Relaxed structures from a DFT study of atomic I adsorbed on Ni-terminated δ-Ni2Si(100) (axes b < a < c) precovered with 15.3 Si per nm²

They can include metastable forms and reference structures, such as a clean host or a free molecule. Learned potentials proposed many of the starting structures, and made any amorphous part.

A slab (INi48Si40), relaxed in rev-vdW-DF2 with the first 32 atoms held:
89
Lattice="10.2355 0 0 -0.551 10.2207 0 0 0 25" pbc="T T F"
Ni 0.311 1.679 6
Ni 7.85 4.234 6
Ni 5.154 6.789 6
Ni 2.457 9.344 6
Ni 4.737 0.949 6.646
Ni 2.041 3.504 6.646
Ni 9.58 6.059 6.646
Ni 6.883 8.614 6.646
Si 9.008 0.055 6.872
Si 6.311 2.61 6.872
Si 3.615 5.165 6.872
Si 0.918 7.72 6.872
Si 2.542 1.332 7.232
Si -0.155 3.887 7.232
Si 7.384 6.443 7.232
Si 4.687 8.998 7.232
Ni 8.507 2.226 7.459
Ni 5.81 4.782 7.459
Ni 3.114 7.337 7.459
Ni 0.417 9.892 7.459
Ni 6.777 0.401 8.104
Ni 4.081 2.956 8.104
Ni 1.384 5.511 8.104
Ni 8.923 8.067 8.104
Ni 0.762 2.154 8.508
Ni 8.3 4.709 8.508
Ni 5.604 7.264 8.508
Ni 2.907 9.819 8.508
Ni 9.268 0.329 9.154
Ni 6.571 2.884 9.154
Ni 3.874 5.439 9.154
Ni 1.178 7.994 9.154
Si 5.004 1.227 9.326
Si 2.303 3.783 9.282
Si 9.847 6.343 9.314
Si 7.15 8.892 9.301
Si 8.783 2.483 9.731
Si 6.048 5.068 9.73
Si 3.367 7.627 9.694
Si 0.687 10.157 9.695
Ni 2.8 1.597 9.906
Ni 0.115 4.171 9.898
Ni 7.649 6.724 9.899
Ni 4.944 9.268 9.917
Ni 7.262 0.856 10.615
Ni 4.509 3.455 10.615
Ni 1.895 6.061 10.685
Ni 9.432 8.597 10.678
Ni 7.813 4.199 10.986
Ni 0.252 1.518 11.14
Ni 4.996 6.72 11.136
Ni 2.304 9.2 11.2
Ni 1.995 3.478 11.528
Ni 4.666 0.867 11.608
Ni 9.52 5.987 11.562
Ni 6.87 8.556 11.564
Si 6.214 2.507 11.9
Si 2.454 1.298 12.132
Si -0.203 3.806 12.126
Si 3.526 5.091 12.089
Si 7.304 6.367 12.126
Si 0.817 7.612 12.085
Si 4.65 8.896 12.141
Si 8.384 10.189 12.089
Ni 8.415 2.269 12.46
Ni 5.84 4.686 12.457
Ni 3.129 7.294 12.893
Ni 0.365 9.931 12.883
Ni 6.723 0.274 13.099
Ni 3.937 2.903 13.098
Ni 1.254 5.389 13.086
Ni 8.842 7.869 13.114
Si 2.488 9.388 13.655
Si 0.064 1.61 13.848
Si 5.088 6.566 13.858
Si 1.787 3.308 14.145
Si 7.515 3.916 14.105
Si 6.707 8.38 14.122
Si 4.654 0.873 14.175
Si 9.211 5.681 14.159
Si 8.079 1.656 14.731
Si 5.228 4.344 14.732
Si 0.182 8.583 14.724
Si 2.004 7.025 14.922
Si 6.511 0.034 15.532
Si 3.711 2.673 15.527
Si 0.856 5.049 15.53
Si 8.463 7.574 15.583
I 3.491 7.754 16.884

A slab (INi48Si40), relaxed in rev-vdW-DF2 with the first 32 atoms held:
89
Lattice="10.2355 0 0 -0.551 10.2207 0 0 0 25" pbc="T T F"
Ni 0.311 1.679 6
Ni 7.85 4.234 6
Ni 5.154 6.789 6
Ni 2.457 9.344 6
Ni 4.737 0.949 6.646
Ni 2.041 3.504 6.646
Ni 9.58 6.059 6.646
Ni 6.883 8.614 6.646
Si 9.008 0.055 6.872
Si 6.311 2.61 6.872
Si 3.615 5.165 6.872
Si 0.918 7.72 6.872
Si 2.542 1.332 7.232
Si -0.155 3.887 7.232
Si 7.384 6.443 7.232
Si 4.687 8.998 7.232
Ni 8.507 2.226 7.459
Ni 5.81 4.782 7.459
Ni 3.114 7.337 7.459
Ni 0.417 9.892 7.459
Ni 6.777 0.401 8.104
Ni 4.081 2.956 8.104
Ni 1.384 5.511 8.104
Ni 8.923 8.067 8.104
Ni 0.762 2.154 8.508
Ni 8.3 4.709 8.508
Ni 5.604 7.264 8.508
Ni 2.907 9.819 8.508
Ni 9.268 0.329 9.154
Ni 6.571 2.884 9.154
Ni 3.874 5.439 9.154
Ni 1.178 7.994 9.154
Si 5.003 1.229 9.296
Si 2.295 3.784 9.276
Si 7.149 8.883 9.276
Si 9.849 6.343 9.384
Si 8.776 2.479 9.743
Si 6.048 5.064 9.743
Si 3.351 7.634 9.692
Si 0.701 10.145 9.692
Ni 2.796 1.6 9.894
Ni 0.106 4.169 9.922
Ni 7.651 6.718 9.922
Ni 4.942 9.266 9.894
Ni 7.221 0.862 10.594
Ni 4.517 3.425 10.593
Ni 1.836 6.101 10.683
Ni 9.487 8.55 10.682
Ni 7.813 4.196 11.018
Ni 0.329 1.54 11.089
Ni 5.014 6.799 11.089
Ni 2.312 9.191 11.236
Ni 4.71 0.921 11.549
Ni 2.007 3.497 11.531
Ni 6.877 8.58 11.531
Ni 9.489 5.964 11.694
Si 6.268 2.565 12.011
Si 3.52 5.132 11.979
Si 8.429 10.18 11.978
Si 2.512 1.322 12.124
Si 4.679 8.968 12.124
Si 10.022 3.789 12.159
Si 7.289 6.378 12.159
Si 0.809 7.605 12.199
Ni 8.483 2.159 12.367
Ni 5.744 4.755 12.367
Ni 3.216 7.33 12.85
Ni 0.405 9.994 12.849
Ni 6.711 0.328 13.076
Ni 4.01 2.887 13.075
Ni 1.316 5.372 13.085
Ni 8.787 7.992 13.084
Si 2.509 9.399 13.703
Si 0.08 1.664 13.831
Si 5.151 6.558 13.831
Si 1.853 3.325 14.127
Si 6.714 8.417 14.128
Si 4.678 0.886 14.217
Si 9.22 5.68 14.217
Si 8.077 1.712 14.652
Si 5.319 4.324 14.652
Si 1.894 7.028 14.671
Si 0.174 8.658 14.67
Si 7.625 3.996 15.119
Si 6.58 0.071 15.518
Si 3.761 2.742 15.518
Si 0.94 5.074 15.563
Si 8.51 7.6 15.563
I 7.886 4.274 17.612
